First-principles data

hexagonal La3PtAl3Ge2 in P-62m, #189 by DFT-r2SCAN => electronic density of states N(EF) with SO coupling 0.54 per eV per atom
tetragonal HfIn2Ga in I4/mmm, #139 by DFT-r2SCAN => electronic density of states N(EF) with SO coupling 0.25 per eV per atom
rhombohedral Y4Ir2Cu in R-3m, #166 by DFT-r2SCAN => electronic density of states N(EF) with SO coupling 0.64 per eV per atom, cohesive energy Ec including the spin-orbit interaction 5.38 eV per atom
tetragonal ZrPdAu in I4mm, #107 by DFT-r2SCAN => electronic density of states N(EF) with SO coupling 0.38 per eV per atom
hexagonal ScIrIn in P-62m, #189 by DFT-r2SCAN => electronic density of states N(EF) with SO coupling 0.63 per eV per atom
rhombohedral Ca2BiSb in R3m, #160 by r²SCAN+rVV10 => electronic density of states N(EF) with SO coupling 0.12 per eV per atom
triclinic In4Ga2Bi3 in P-1, #2 by r²SCAN+rVV10 => electronic density of states N(EF) with SO coupling 0.36 per eV per atom
orthorhombic La3Mn4Sn4 in Immm, #71 by DFT-r2SCAN => electronic density of states N(EF) with SO coupling 0.49 per eV per atom